Calculations on cubic Laves phase Ni2Hf with DFT (PBE) yield a softest optical mode frequency at q = 0 (negative if unstable) of 84.77 1/cm.